Simulation summary

hydroxylated wurtzite ZnO(0001), with 5.6 bridging OH per nm², reaction Ru(EtCp)2 → Ru(EtCp)* + EtCp* (Ru(EtCp)2 = bis(ethylcyclopentadienyl)ruthenium), 1.08 nm² cell by r²SCAN+rVV10 (remark: the polar slab has an unscreened field) → d(Ru–O) of the new bond in the product 2.09 Å, d(C–Zn) of the new bond in the product 2.26 Å
distorted bare cubic TaN(100) surface, HfCl4 adsorbed on a full inhibitor layer of (dimethylamino)trimethylsilane (bound by SiMe3(NMe2) → SiC5H14N* + ½ H2; 1.9 per nm²), less one molecule per cell,, 1.54 nm² cell by r²SCAN+rVV10 (remark: its electronic state is in doubt; the ideal slab's distortion is peculiar to this cell) → minimum interatomic distance between Cl of the adsorbed molecule and Ta of the substrate surface 2.64 Å, minimum interatomic distance between Hf of the adsorbed molecule and N of the substrate surface 1.99 Å, z(Hf, precursor) − z(top heavy atom, undisturbed layer) -2.2 Å, net charge of the adsorbed molecule by Bader charge analysis -0.42 e
TiN (100), bare, reaction [C6H5O]* + MoCl5 → Cl* + [C6H5O]MoCl4 at a full inhibitor layer of phenol (bound by phenol → C6H5O* + ½ H2; 5.6 per nm²), less one molecule per cell,, 1.78 nm² cell, gas at 10 Pa by transition-state theory on rev-vdW-DF2//r²SCAN+rVV10 (remark: not checked against measurements; each molecule is taken to wait as the bound ion; from a constrained structure, not a true saddle; its electronic state is in doubt; the adsorbed precursor is ionized, so this holds only at about one per cell; the top may be a constrained point on the way into the layer; with estimated vibrations) → log10 of net reaction events per site per second at 250 °C, disregarding competing reactions -9.8, log10 of net reaction events per site per second at 400 °C, disregarding competing reactions -6.5, log10 of net reaction events per site per second at 550 °C, disregarding competing reactions -5.4
a-MoO3 with 4.1 OH/nm² (Mo native oxide model), reaction O-H* + MoO2Cl2 → O-MoO2Cl* + HCl at a full inhibitor layer of pyridine (bound by pyridine → C5H4N* + H*; 2.0 per nm²), less one molecule per cell,, 1.46 nm² cell, gas at 10 Pa by transition-state theory on r²SCAN+rVV10 (remark: not checked against measurements; a lower path may exist; a structure isn't fully relaxed; from a constrained structure, not a true saddle; one patch of a glass that a learned potential made; the constraint may raise the top; with estimated vibrations) → decadic logarithm of the reverse reaction rate constant, k in s⁻¹, at 400 °C 4.7